Simulation summary

r2SCAN ΔSCF on r2SCAN+rVV10 geometries run on clean Ir(111), C atom (bonded to 3 C and Pt) of intact adsorbed Pt(MeCp)Me3, adsorbate coverage of 0.98 per nm² (remark: not checked against measurements) finished: core-level C 1s binding-energy shift (relative to C bonded to 3 C and Pt in gaseous Pt(MeCp)Me3, after adding the adsorbate-free surface's work function) = -0.44 eV, initial-state part of the C 1s shift (relative to C bonded to 3 C and Pt in gaseous Pt(MeCp)Me3, after adding the adsorbate-free surface's work function) = 1.86 eV, final-state (screening) part of the C 1s shift (relative to C bonded to 3 C and Pt in gaseous Pt(MeCp)Me3, after adding the adsorbate-free surface's work function) = -2.30 eV
PBEsol ΔSCF on r2SCAN+rVV10 geometries run on Ru(0001) with a quarter monolayer of atomic oxygen adsorbed at hcp hollows in a (2×2) arrangement, C atom (in C2H6N; bonded to 3 H and N; C-N 1.47 Å) of the adsorbed product of the step Ti(NMe2)4 → Ti(NMe2)3* + NMe2*, adsorbate coverage of 0.99 per nm² (remark: not checked against measurements; the product may have lower forms) finished: C 1s BE shift vs. C bonded to 3 H and N in Ti(NMe2)4(g) (adsorbate-free surface WF added) = -0.32 eV
HSE06 ΔSCF on r2SCAN+rVV10 geometries run on α-cristobalite SiO2(101) surface with 4.9 single silanol groups per nm², C atom (bonded to 3 H and C; 1.4 Å above the adsorbate-free surface's top heavy atom; one of 2 alike) of intact adsorbed InEt3, adsorbate coverage of 0.61 per nm² (remark: not checked against measurements) finished: core-level C 1s binding-energy shift (relative to C bonded to 3 H and C in gaseous InEt3) = -0.90 eV
PBEsol ΔSCF on r2SCAN+rVV10 geometries run on Mo(110), with half a layer of O in threefold hollows (2×1), C atom (bonded to 3 H and C) of intact adsorbed MeCHO, coverage 0.89 per nm² (remark: not checked against measurements) finished: core-level C 1s binding-energy shift (relative to C bonded to 3 H and C in gaseous MeCHO, after adding the adsorbate-free surface's work function) = -2.09 eV
r2SCAN ΔSCF on r2SCAN+rVV10 geometries run on hydroxylated (-111) surface of monoclinic HfO2 with 2.3 terminal and 2.3 bridging OH groups per nm², C atom (in C7H12HfNO; bonded to 3 H and N; one of 2 alike) of the adsorbed product of the step O-Hf(C5H5)(NMe2)2* + H2O → O-Hf(C5H5)(NMe2)(OH)* + HNMe2 (earlier: HfCp(NMe2)3 binds at O-H and loses NMe2 as HNMe2), adsorbate coverage of 0.76 per nm² (remark: not checked against measurements; the product may have lower forms) finished: carbon 1s binding energy relative to that of C bonded to 3 H and one N in cyclopentadienyl tris(dimethylamino)hafnium vapour = -0.60 eV, initial-state C 1s binding-energy shift vs. C bound to 3 H and N in gas-phase CpHf(NMe2)3 = 0.57 eV, final-state component of the C 1s CLS vs C bonded to 3 H and N in HfCp(NMe2)3(g) = -1.17 eV
HSE06 ΔSCF on r2SCAN+rVV10 geometries run on H/Si(100)-(2×1) (1 ML, one H per dimer atom), C atom (in C2H6Al; bonded to 3 H and Al; one of 2 alike) of reacted AlHMe2 (inserted into a surface Si-Si bond), adsorbate coverage of 0.85 per nm² (remark: not checked against measurements; other products may be lower) finished: core-level C 1s binding-energy shift (relative to C bonded to 3 H and Al in gaseous AlHMe2) = -1.65 eV
RPBE ΔSCF on r2SCAN+rVV10 geometries run on bare TiN(100), C atom (in C2F3O2; bonded to 3 F and C) of reacted CF3COOH (split into C2F3O2 (on Ti) and H (on N)), coverage 0.86 per nm² (remark: not checked against measurements; other products may be lower; a charge-transfer final state, so the main line may lie higher) finished: work-function-corrected C 1s BE shift (adsorbate-free surface Φ added) relative to C bonded to 3 F and C in gas-phase CF3COOH = -3.90 eV
HSE06 ΔSCF on r2SCAN+rVV10 geometries run on amorphous Al2O3 with a surface fluorine density of 7.2 nm⁻², C atom (bonded to 3 H and N; one of 6 alike) of intact adsorbed SiH(NMe2)3, adsorbate coverage of 0.90 per nm² (remark: not checked against measurements; one small patch, and a learned potential made the glass; the surface is metastable, as it has a lower form) finished: C 1s BE shift relative to C coordinated to 3 H and one N in tris(dimethylamino)silane (TDMAS) vapor = 0.91 eV
RPBE ΔSCF on r2SCAN+rVV10 geometries run on bare RuAl(110), C atom (in CO; bonded to O, and to Ru of the surface) of reacted Co(CO)3(NO) (split into C2CoNO3 (on Al and Ru) and CO (on Ru)), coverage 1.00 per nm² (remark: not checked against measurements; other products may be lower) finished: XPS chemical shift of C 1s vs. C bonded to O and Co in the free Co(CO)3(NO) molecule, corrected by adding the adsorbate-free surface's work function = -3.44 eV
r2SCAN ΔSCF on r2SCAN+rVV10 geometries run on clean W(110), C atom (bonded to 2 O, and to 2 W of the surface) of intact adsorbed CO2, adsorbate coverage of 0.88 per nm² (remark: not checked against measurements; at best metastable, as a reacted form is lower) finished: ΔEB(C 1s) relative to C bound to 2 O in CO2(g), with the adsorbate-free work function φ added to the Fermi-referenced EB = -6.95 eV, initial-state contribution to ΔCEBE(C 1s) w.r.t. C bonded to 2 O in an isolated CO2 molecule, with the work function φ of the adsorbate-free slab added = -1.18 eV, screening contribution to the C 1s binding energy shift with respect to C bound to 2 O in gaseous CO2, with the work function of the adsorbate-free surface added = -5.77 eV
r2SCAN ΔSCF on r2SCAN+rVV10 geometries run on clean Co(0001), C atom (in CH3; bonded to 3 H, and to 3 Co of the surface; one of 2 alike) of reacted InMe3 (split into CH3In (on Co) and 2 × CH3 (on Co)), adsorbate coverage of 1.19 per nm² (remark: not checked against measurements; other products may be lower) finished: C 1s core-level shift relative to C bonded to 3 H and In in gas-phase InMe3, with the work function of the adsorbate-free surface added = -0.47 eV, initial-state part of the C 1s shift (relative to C bonded to 3 H and In in gaseous InMe3, after adding the adsorbate-free surface's work function) = 2.29 eV, final-state (screening) part of the C 1s shift (relative to C bonded to 3 H and In in gaseous InMe3, after adding the adsorbate-free surface's work function) = -2.76 eV
PBEsol ΔSCF on r2SCAN+rVV10 geometries run on amorphous InGaZnO4 with 6.9 OH groups/nm², C atom (bonded to 2 H, O and C) of intact adsorbed EtOH, adsorbate coverage of 0.86 per nm² (remark: not checked against measurements; one small patch, and a learned potential made the glass; the surface is metastable, as it has a lower form) finished: core-level C 1s binding-energy shift (relative to C bonded to 2 H, O and C in gaseous EtOH) = -1.35 eV